Simulation summary

crystal, space group, case, method, remark, result, experiment
BeTe, P-3m1, -, HSE06+D3, -, calculated bandgap 2.6 eV, BeTe (F-43m): band gap 2.8 eV
trigonal lithium hexafluorozirconate, -, -, PET-OMAD-S (machine-learned potential), -, "c44 44.74 GPa; Poisson's ratio (Hill) 0.242; polycrystalline P-wave velocity 5.404 km/s; speed of sound (shear waves, polycrystal) 3.154 km/s; Debye temperature from elastic wave velocities 467.7 K", -
Zr2PtS6, P-31m, -1% biaxial strain in the (0001) plane, DFT (LDA), -, ΔE vs. the undeformed cell 1.749 meV per atom; direction-averaged in-plane stress σip (positive for tension) -1.309 GPa, -
V3Te4, R-3, -, DFT (PBEsol), -, lowest ω_opt(Γ) (< 0 if imaginary) 20.01 cm^-1, -
W2ZrS2Se4, P3m1, -, DFT (r2SCAN), doubtful: it includes the strain energy of another functional's geometry, formation energy from the elements -0.8 eV per atom, -
PuIr2Si2, P4/nmm, "+2.25% strain along [110], no Poisson relaxation", DFT (r2SCAN), not the ground state, magnetic moment 1.0 μB/atom, -
TiMo2, Fd-3m, at the lattice parameters of ZrMo2, DFT (r2SCAN), -, mean density of states in a window of roughly ±0.2 eV centred on EF 0.555 states/eV per atom, -
BaHgGe, P63/mmc, -, SevenNet-0 (machine-learned potential), -, formation energy from the elements -0.6 eV per atom, -
MnFe11Pt2Pd2, Amm2, -, DFT (PBEsol), -, magnetic moment 2.1 μB/atom, -
TiIrO3, R-3m, -, DFT (PBEsol), -, density ρ 8.721 g cm⁻³; average nearest-neighbor distance ⟨dNN⟩ 2.043 angstrom; unit-cell parameter a 4.776 angstrom; ⟨d⟩ from the Ir site to its 6 NNs 1.957 angstrom, -
LaZrNO2, Imma, -, MACE-MPA-0+D3(BJ) (machine-learned potential), -, lowest ω_opt(Γ) (< 0 if imaginary) -43.35 cm^-1, -
BaAu2AlSn, P4/nmm, under 0.5 GPa, DFT (r2SCAN), -, mean density of states in a window of roughly ±0.2 eV centred on EF 0.506 states/eV per atom, -
ZrNbC2, P-3m1, -, hybrid DFT (HSE06), -, "c33 541.0 GPa; c44 229.1 GPa; Poisson's ratio (Hill) 0.197; polycrystalline P-wave velocity 8.851 km/s; speed of sound (shear waves, polycrystal) 5.440 km/s; Debye temperature from elastic wave velocities 782.7 K", -
ScInS3, Cmc21, -, DFT (LDA), -, calculated bandgap 1.4 eV, -
C2N2Se2, P212121, -, HSE06+D3(BJ), -, calculated bandgap 3.3 eV, -
Ga4NP2As, Cm, +1.5% uniaxial strain parallel to [001], DFT (r2SCAN), -, maximum first-shell bond length around nitrogen 2.139 angstrom; ⟨ε⊥⟩ -0.341 %, -
Sn5S2Se2Te, R3m, (10-10) plane strained biaxially by +0.8%, DFT (PBEsol), -, ΔE vs. the undeformed cell 0.859 meV per atom; direction-averaged in-plane stress σip (positive for tension) 0.677 GPa, -
C6H4Br2O2Te, Pc, -, HSE06+D3, -, volume per atom 15 Å³/atom, -
TaTiNb5Pd, Immm, -1.2% uniaxial strain parallel to [100], BEEF-vdW, -, mean density of states in a window of roughly ±0.2 eV centred on EF 1.356 states/eV per atom; ΔE vs. the undeformed cell 0.912 meV per atom; σ_uniaxial (tensile > 0) -1.507 GPa, -
6H-zinc sulfide, -, +3% uniaxial strain parallel to [11-20], hybrid DFT (HSE06), -, calculated smallest direct gap 3.214 eV; hole effective mass (harmonic mean over directions) 0.441 m_e; ΔE vs. the undeformed cell 4.460 meV per atom; σ_uniaxial (tensile > 0) 2.572 GPa, "unstrained ZnS (6H, P63mc): band gap 3.84 eV; unstrained ZnS (phase not stated): hole mass 0.58 m_e (300 K, zincblende and wurtzite not distinguished)"
Sr2TaO4, I4/mmm, "+3% strain along [100], no Poisson relaxation", DFT (r2SCAN), -, mean density of states in a window of roughly ±0.2 eV centred on EF 0.359 states/eV per atom; ΔE vs. the undeformed cell 10.80 meV per atom; σ_uniaxial (tensile > 0) 7.747 GPa, -
In2BSbAs2, Imm2, -0.5% uniaxial strain parallel to [100], mBEEF, -, mean density of states in a window of roughly ±0.2 eV centred on EF 0.100 states/eV per atom, -
Co3Ga2SnGe, C2/c, FM ordering, DFT (PBEsol), -, magnetic moment 0.1 μB/atom, -
FeIr2, P-3m1, parallel spins, PBEsol+SOC, -, magnetic moment 0.8 μB/atom, -
FeCl2F6, R-3, under 6 GPa, r²SCAN+D3(BJ), -, volume per atom 12 Å³/atom, -
SrTa2Sb2O11, Cm, -, rSCAN, doubtful: it includes the strain energy of another functional's geometry, formation energy from the elements -2.4 eV per atom, -
SrCd5Se6, C2/m, -, vdW-DF2, doubtful: it includes the strain energy of another functional's geometry, formation energy from the elements -0.8 eV per atom, -
FrCsAu6Se4, C2/m, "+2.4% biaxial strain in the (010) plane, other dimensions held", hybrid DFT (HSE06), -, calculated smallest direct gap 3.101 eV; ΔE vs. the undeformed cell 1.890 meV per atom; direction-averaged in-plane stress σip (positive for tension) 0.328 GPa, -
TaW2Co, Fm-3m, -, PET-OMat-S (machine-learned potential), not the ground state, "polycrystalline P-wave velocity 4.451 km/s; speed of sound (shear waves, polycrystal) 2.173 km/s; Debye temperature from elastic wave velocities 292.3 K", -
Co3NiCu2, P4mm, +1% biaxial strain in the (001) plane, DFT (PBEsol), -, strain component in the direction normal to (001) -1.286 %, -
NbWRh6, P-3m1, -, DFT (PBEsol), -, volume per atom 14 Å³/atom, -
Sr2NdRuO6, Fm-3m, -, SevenNet-l3i5 (machine-learned potential), -, volume per atom 15 Å³/atom, -